Calculated properties

r²SCAN gives Au<sub>4</sub>AgLa<sub>5</sub> (space group P4/mmm) a La 5d partial density of states at the Fermi level per eV per La atom of 1.01, a La 4f partial density of states at the Fermi level per eV per La atom of 0.13, an Ag 4d partial density of states at the Fermi level per eV per Ag atom of 0.065 and an Au 5d partial density of states at the Fermi level per eV per Au atom of 0.092. r²SCAN predicts that Sc5Mg2Ag2Zn (space group P4/mbm) has a NN Sc–Ag separation of 2.74 angstrom, a NN Sc–Zn separation of 2.83 angstrom and a NN Mg–Ag separation of 3.02 angstrom. r²SCAN gives V4Mn3Ni (space group Pmmm) an intensity reflection coefficient at 450 nm of 50 %, an intensity reflection coefficient at 550 nm of 49 %, an intensity reflection coefficient at 633 nm of 51 % and an intensity reflection coefficient at 650 nm of 52 %. r2SCAN+U predicts that Co<sub>3</sub>MgP<sub>8</sub>O<sub>24</sub> (space group C2) has an average Bader charge of Mg of 1.80 e, an average Bader charge of Co of 1.53 e, an average Bader charge of P of 3.89 e and an average Bader charge of O of -1.56 e. r²SCAN predicts that VBaTlO<sub>4</sub> (space group Pnma) has a Tl 6s orbital occupancy per atom of 1.9, a DOS-weighted average of E − E<sub>VBM</sub> over occupied Tl 6s states of -2.81 eV, a Tl 6p orbital occupancy per atom of 0.6, a DOS-weighted average of E − E<sub>VBM</sub> over occupied Tl 6p states of -2.30 eV, a Ba 5p orbital occupancy per atom of 5.9 and a DOS-weighted average of E − E<sub>VBM</sub> over occupied Ba 5p states of -10.22 eV. r²SCAN gives Na<sub>4</sub>P<sub>4</sub>O<sub>12</sub>·4H<sub>2</sub>O (space group P-1) a ratio of bulk modulus to shear modulus of 1.98, a longitudinal wave velocity of 4.78 km/s, a S-wave velocity V<sub>S</sub> of 2.63 km/s, an average sound velocity of 2.93 km/s, a Debye temperature T<sub>D</sub> of 387 K and a κ<sub>min</sub> of 1.1 W m-1 K-1. r2SCAN+U predicts that FeLa<sub>2</sub>O<sub>5</sub> (space group Pnma) has a density of states at the Fermi energy of 0.091 per eV per atom. r²SCAN predicts that GaCu<sub>2</sub>Zr<sub>2</sub> (space group Immm) has a density of states at the Fermi energy of 0.75 per eV per atom. r²SCAN predicts that Ni<sub>7</sub>MnAs<sub>2</sub> (space group I4/mmm) has a V/N of 12.4 Å³/atom. r2SCAN+rVV10 gives C<sub>4</sub>H<sub>10</sub>HgS<sub>2</sub> (space group C2/c) a calculated minimum direct band gap of 3.23 eV and a calculated band gap with SOC of 3.13 eV. r2SCAN+rVV10 gives Pu<sub>2</sub>BiRb<sub>3</sub>Se<sub>6</sub> (space group C2/m) a Pu 5f orbital occupancy per atom of 5.3, a DOS-weighted average of E − E<sub>VBM</sub> over occupied Pu 5f states of -0.59 eV, a Se 4p orbital occupancy per atom of 4.7 and a DOS-weighted average of E − E<sub>VBM</sub> over occupied Se 4p states of -2.31 eV. r2SCAN+rVV10 gives Co<sub>2</sub>La<sub>6</sub>N (space group C2/m) a local magnetic moment on Co of 0.07 Bohr magnetons.